Computed values

## amorphous Ge–As–Te–Se (10 at.% Ge, 5 at.% As, 40 at.% Te and 45 at.% Se)
r²SCAN with HSE06's shift results
remark: a learned potential made the glass
refractive index at 1550 nm: 3.414

## amorphous As5Te59S36
r²SCAN with HSE06's shift results
remark: a learned potential made the glass
refractive index at 1550 nm: 4.079

## amorphous GaGeSbS (atomic ratio Ga:Ge:Sb:S = 10:20:40:30)
r²SCAN with HSE06's shift results
remark: a learned potential made the glass
refractive index at 1550 nm: 4.308

## amorphous P10As5Te50S35
r²SCAN with HSE06's shift results
remark: a learned potential made the glass
refractive index at 1550 nm: 3.830

## amorphous Sb–Te–Se (6 at.% Sb, 67 at.% Te and 27 at.% Se)
r²SCAN with HSE06's shift results
remark: a learned potential made the glass
refractive index at 1550 nm: 4.654

## amorphous As46Te49Se5
r²SCAN with HSE06's shift results
remark: a learned potential made the glass
refractive index at 1550 nm: 4.547

## amorphous Sb–Te–Se–S (41 at.% Sb, 31 at.% Te, 23 at.% Se and 5 at.% S)
r²SCAN with HSE06's shift results
remark: a learned potential made the glass
refractive index at 1550 nm: 4.035

## amorphous Ge7S50Te43
r²SCAN with HSE06's shift results
remark: a learned potential made the glass
refractive index at 1550 nm: 3.632

## amorphous Sn–Ge–Se (5 at.% Sn, 20 at.% Ge and 75 at.% Se)
r²SCAN with HSE06's shift results
remark: a learned potential made the glass
refractive index at 1550 nm: 2.548

## amorphous In20Ge14Se50S16
r²SCAN with HSE06's shift results
remark: a learned potential made the glass
refractive index at 1550 nm: 2.562

## amorphous Sn–Ge–Sb–S (6 at.% Sn, 43 at.% Ge, 20 at.% Sb and 31 at.% S)
r²SCAN with HSE06's shift results
remark: a learned potential made the glass
refractive index at 1550 nm: 4.570

## amorphous Ge–Te–Se (36 at.% Ge, 27 at.% Te and 37 at.% Se)
r²SCAN with HSE06's shift results
remark: a learned potential made the glass
refractive index at 1550 nm: 3.193

## amorphous Ge20Se80
r²SCAN with HSE06's shift results
remark: a learned potential made the glass
refractive index at 1550 nm: 2.452

## amorphous Ge–Sb–Te–Se (38 at.% Ge, 16 at.% Sb, 34 at.% Te and 12 at.% Se)
r²SCAN with HSE06's shift results
remark: a learned potential made the glass
refractive index at 1550 nm: 4.768

## amorphous GeSbSe (atomic ratio Ge:Sb:Se = 10:40:50)
r²SCAN with HSE06's shift results
remark: a learned potential made the glass
refractive index at 1550 nm: 3.640

## amorphous In–Te–Se (18 at.% In, 69 at.% Te and 13 at.% Se)
r²SCAN with HSE06's shift results
remark: a learned potential made the glass
refractive index at 1550 nm: 4.396